oxygen vacancy in amorphous indium–gallium–zinc oxide (In:Ga:Zn atomic ratio 3:1:1), 168-atom sample no. 7 by DD-PBE0 (remark: a learned potential made the glass; not checked against measurements) => transition level below conduction band (+2/0, between each charge's most stable site) -0.19 eV
clean (0001) surface of ruthenium, band of the antisymmetric deformation of CH3 bonded to In (4 modes per cell) at the reacting site after the step InMe3 → InMe2* + Me*, 1.0 nm² cell by PBEsol (remark: such values missed their lab check in r2SCAN+rVV10; the product may have lower forms) => harmonic wavenumber (intensity-weighted mean) 1363 cm-1
interstitial Si near the interface of SiO2 on Si3N4, 2.3 Å into the amorphous Si3N4 from interface 1, bonded to 2 N at charge +2, bonded to 1 N + 3 Si at charge -2, Fermi level at the VBM of amorphous Si3N4, against Si by HSE06 (remark: one site in one model; not checked against measurements) => formation energy (charge 0) 2.56 eV
a Ga vacancy near the interface of pseudomorphic In0.5Ga0.5As on InP(001), 8.1 Å into the In0.5Ga0.5As from interface 1, at a site bonded to 4 As by r2SCAN (remark: one site in one model; the defect moves or rebonds away from this site; not converged with the cell's size; a broken-symmetry spin state; the same calculation in HSE06 missed its lab check) => effective correlation energy U (charge 0) -0.48 eV
rutile GeO$_2$, Au replacing Ge, net spin 1 μB at charge 0 and 2 μB at charge -1 by HISS => mass-weighted displacement ΔQ between the charge states (0/-1) 1.30 amu^½ Å, largest displacement of an atom between the charge states (0/-1) 0.12 Å
4H-SiC, complex of Cl replacing C and Sc replacing Si, 4H polytype, charge -2, on the C site with 4 Si at 1.88 to 1.90 Å and the Si site with 4 C at 1.88 to 1.89 Å by r2SCAN (remark: such values missed their lab check) => initial-state C 1s binding-energy shift from the perfect crystal (one atom 3.8 Å from the defect's centre, the lower in value of 2 sorts there) -0.58 eV, initial-state C 1s binding-energy shift from the perfect crystal (one atom 3.8 Å from the defect's centre, the higher in value of 2 sorts there) -0.26 eV
rearranged form of bare monoclinic HfO2(001), then modified (added HCl: 11.4 per nm²), recoil ejection of H2O from the surface, kick along the outward normal to the group H2O as a whole, which has 1 O-Hf bond to the surface and whose O lies 2.31 Å below the highest atom, 1.06 nm² cell at 0 K by r2SCAN molecular dynamics (remark: not checked against measurements; may be off, as the trajectory didn't conserve energy well) => outward kinetic energy left to the H2O once it has escaped (estimated after a recoil of 1.796 eV) 0.03 eV
gas-phase dissociation BCl2(hfac) → BCl(hfac) + Cl, hfac: hexafluoroacetylacetonato by PBE0-D3(BJ)//ωB97X-D3(BJ) (remark: not checked against measurements) => bond dissociation energy at 0 K 2.54 eV
zinc-blende InP (F$\bar{4}$3m), complex of Mg replacing In and a P antisite on the In site, charge +1, Cs symmetry, local vibrational mode: the 11th highest of 12 found about its light atoms, in a phonon gap by r2SCAN (remark: its lab check passed, but had no case like this; further local modes may be missing) => harmonic wavenumber 190 cm-1, harmonic wavenumber (²⁶Mg in place of ²⁴Mg at the defect's Mg) 190 cm-1
Si(100)-(2×1), with one NH2 and one H on each dimer, and every NH2 on the same side of the row, Si atom (bonded to 4 F, and to N of the surface) of intact adsorbed SiF4, coverage 0.85 per nm² by r2SCAN+rVV10 => shortest bond length Si-F 1.60 Å, longest bond length Si-F 1.61 Å, bond length Si-N (to the surface) 2.00 Å, height above the adsorbate-free surface's top heavy atom 0.9 Å
tungsten substituted on a Ti site at the CSL interface between C54-type TiSi$_2$(001) and Ta-terminated WC-type TaN(0001), one solute atom per 1.38 nm², matched at 7:19 surface cells, rotated by 4.2°, TaN strained by -1.2% and -1.8%, with a the shortest axis and c the longest by RPBE (remark: not checked against measurements; an idealized interface, with no sites tried inside the TaN) => segregation energy from a substitutional site in bulk TiSi2 (negative if bound) (most stable site) -0.11 eV
surface AlH(CH$_3$)$_2$ splitting into AlH(CH$_3$) and CH$_3$, all adsorbed, on Al/Rh-terminated RhAl(110) precovered with 3.0 CH$_2$CHCH$_2$ per nm², 1.01 nm² cell by rev-vdW-DF2 (remark: this method puts whole depositions too far uphill) => reaction energy (each species adsorbed separately) 0.11 eV
the gas-phase dissociative ionization e⁻ + Te(tBu)Cl → Te(tBu) + Cl⁺ + 2 e⁻ by B2GP-PLYP-D3(BJ)//ωB97X-D3(BJ) (remark: not checked against measurements) => thermochemical threshold energy at 0 K 15.56 eV
Nb at the Σ5 (001) twist boundary in face-centred cubic Rh, one solute atom per 0.72 nm² by RPBE (remark: the same calculation in r2SCAN missed its lab check) => segregation energy from a substitutional site in bulk Rh (negative if bound) (most stable site) -0.17 eV
NbSi$_2$ (P6$_2$22), vacancy-mediated migration of Bi, on Si's site, paired with a vacancy of Si by PBEsol on r2SCAN geometries (remark: not checked against measurements; activation energies built on it missed their lab check) => migration barrier (along [001]) 1.35 eV, upper bound on the migration barrier (in all three dimensions) 1.47 eV, top of the highest hop in which the guest moves (above the lowest guest-vacancy pair) 0.54 eV
MoP (P-6m2), Be migration by the vacancy mechanism, on Mo's site, paired with a vacancy of Mo by r2SCAN (remark: not checked against measurements; a structure wasn't relaxed in its final electronic state; an upper bound; activation energies built on it missed their lab check) => migration barrier (within the (001) plane) 3.93 eV, upper bound on the migration barrier (in all three dimensions) 4.40 eV, top of the highest hop in which the guest moves (above the lowest guest-vacancy pair) 3.05 eV